{"compound": "Cd5SeS4", "space_group": "R3m", "method": "HSE06", "calculated smallest valence-to-conduction band separation at the same k-point [eV]": 1.71}
{"compound": "FeGeSi30 (0 0 1)", "space_group": "P1", "system": "nonmagnetic calculation", "method": "r2SCAN", "surface energy γ [J/m²]": 1.45}
{"compound": "SrAg8In4", "space_group": "I4/mmm", "system": "(100) surface", "method": "r2SCAN", "remark": "on the SrAg4 side of (100), next to Ag and Sr", "H2 dissociation barrier starting from the gas-phase molecule at the r2SCAN level [eV]": 0.213, "ΔE‡_diss(H2*, r²SCAN) [eV]": 0.30, "ETS(H2 dissociation, r²SCAN) [eV]": 0.21, "E_ads(dissociated H2, adjacent fragments, r2SCAN) [eV]": -0.60}
{"compound": "AsScTe", "space_group": "Pnma", "method": "HSE06 with spin-orbit coupling where it matters, at 300 K", "hole density-of-states effective mass (HSE06) [m0]": 0.97}
{"compound": "AlTi2Zn2 (0 0 1)", "space_group": "I4/mmm", "method": "RPBE", "ΔE_ads(CO) at the RPBE level [eV]": -0.42}
{"compound": "Cd2P2Se6", "space_group": "R-3", "experiment": "band gap = 2.28 eV (rhombohedral)", "method": "G0W0 with spin-orbit coupling", "calculated energy gap [eV]": 2.39}
{"compound": "AgBO4Zn2", "space_group": "I-42m", "method": "HSEsol", "volume [Å³ per atom]": 10.1}
{"compound": "Bi2GeO5 (4 0 1)", "space_group": "Cmc21", "method": "r2SCAN", "remark": "may be polar", "surface energy γ [J/m²]": 0.89}
{"compound": "B2FeSc (1 0 1)", "space_group": "Pnma", "system": "nonmagnetic calculation", "method": "r2SCAN", "surface energy γ [J/m²]": 2.32}
{"compound": "As3Ga5Te3", "space_group": "Pmm2", "method": "derived from HSE06, and from the study of doping limits (r2SCAN, against HSE06's band edges)", "energy difference between the n-type and p-type doping limits [eV]": 1.03}
{"compound": "Sc2Se3", "space_group": "Fddd", "system": "interstitial P", "method": "the study of a defect (r2SCAN, against HSE06's band edges)", "E_f(defect) at EF = (EV + EC)/2 for the most favorable chemical potentials [eV]": 2.62, "ΔEf of the interstitial (EF at mid-gap, μ of the pure element) [eV]": 2.62}
{"compound": "BaSrZrSnO6", "space_group": "F-43m", "method": "derived from HSE06, and from the study of self-trapping (r2SCAN, with the carrier's self-interaction removed), with any spin-orbit correction", "calculated self-trapped electron level above the VBM (any SOC correction included in the gap) [eV]": 4.16}